Simulation summary

crystal, space group, theory, result
In2Ge3Sb2, Pc, r2SCAN+rVV10, average volume per atom 29.3 Å3/atom
MnAl3Ge, "Pmm2, no. 25", r²SCAN, E_f -0.09 eV per atom